Computed values

At the DFT-LDA level, tetragonal AuCuK2F6 [No. 139] shows a mean atomic volume of 14 Å^3/atom.